As1 Bi1 Cs2 Sr2 (P4mm), Ge_Bi center, 1 in every 4 substituted / r²SCAN / total spin moment per cell: 1 μB
Al1 Rb1 S2 (Ama2), I_S center (5-fold site), 1 in every 16 substituted / r²SCAN+D3(BJ) (remark: doubtful: it relaxed to a cell whose proportions differ from the given one's by over 8%) / total spin moment per cell: 1 μB / maximum spin magnetic moment on a single atom: 0.136 μB
Al4 Cd1 P4 Se1 (R3m), Sb_Se center, 1 in every 4 substituted / rev-vdW-DF2 (remark: doubtful: the moment doesn't fit the electron count, so bands are partly filled on this k-mesh) / total spin moment per cell: 0.552 μB / maximum spin magnetic moment on a single atom: 0.131 μB
AlGeTe3, neutral Al vacancy in a sheet, 40-atom cell / GGA-PBEsol (remark: doubtful: the moment doesn't fit the electron count, so bands are partly filled on this k-mesh) / total spin moment per cell: 2 μB / maximum spin magnetic moment on a single atom: 0.133 μB
As4 Be1 Mg1 Si2 (I-4), neutral V_Si center (site 2 of 2), 64-atom supercell / r²SCAN / total spin moment per cell: 2 μB / maximum spin magnetic moment on a single atom: 0.196 μB
S2 Se4 Sn2 Ti1 (P-3m1), Cl_Se center (next to 3 Ti), 1 in every 16 substituted / TASK (remark: doubtful) / total spin moment per cell: 1 μB
Ge1 O8 Ti3 (P-4m2), Ta_Ti center (site 1 of 2), 1 in every 12 substituted / GGA-PBEsol (remark: doubtful: the k-mesh, or the interpolation on it, may be too coarse) / total spin moment per cell: 0.323 μB / maximum spin magnetic moment on a single atom: 0.035 μB
S3 Sc2 (C2/c), neutral V_Sc center (site 2 of 2), 30-atom supercell / r²SCAN (remark: doubtful: the moment doesn't fit the electron count, so bands are partly filled on this k-mesh) / total spin moment per cell: 2.713 μB / maximum spin magnetic moment on a single atom: 0.431 μB
Au2 Ba5 Sr2 (P-3m1), neutral Oᵢ center, 36-atom supercell / r²SCAN (remark: doubtful: the moment doesn't fit the electron count, so bands are partly filled on this k-mesh) / total spin moment per cell: 1.539 μB / maximum spin magnetic moment on a single atom: 0.341 μB
As1 O3 Sc1 (R3m), Sn_As center, 1 in every 7 substituted / r²SCAN-L / total spin moment per cell: 1 μB / maximum spin magnetic moment on a single atom: 0.391 μB
Ag2 Se3 Si1 (P2₁/c), Sb_Se center (4-fold site), 1 in every 12 substituted / r²SCAN+D4 / total spin moment per cell: 1 μB / maximum spin magnetic moment on a single atom: 0.272 μB
Fe1 O6 Rb2 Se2 (R-3m), neutral Oᵢ center, 44-atom supercell / HSE / total spin moment per cell: 18 μB / maximum spin magnetic moment on a single atom: 3.862 μB